[DFT (r2SCAN)] O interstitial (O_i) near the interface, o-HfO₂(100) on a-SiO₂, 0.1 Å into the orthorhombic HfO2 from interface 1, bonded to 4 Hf at charge +1, bonded to 3 Hf at charge -2 (remark: one site in one model; a metastable level in HSE06; the defect moves or rebonds away from this site; its depth differs with its charge; the same calculation in HSE06 missed its lab check): transition level above valence band of orthorhombic HfO2 (0/-1) = 2.37 eV